{"formula": "Ba3ZnIr2O9", "sg": "P63/mmc", "xc": "r²SCAN", "G [GPa]": 49, "Young's modulus (Y) [GPa]": 130}
{"formula": "Ca2PI", "sg": "R-3m", "xc": "r²SCAN", "density ρ [g/cm³]": 3.33, "energy relative to competing phases [meV per atom]": -61, "energy of cohesion [eV/atom]": 3.85}
{"formula": "CaIrB", "sg": "Pnma", "xc": "r²SCAN", "volume per atom [Å³/atom]": 18.7}
{"formula": "ordered As2Te2.5Se0.5", "sg": "Cm", "case": "(100) surface", "xc": "r2SCAN+rVV10", "surface energy per unit area [J/m²]": 0.18}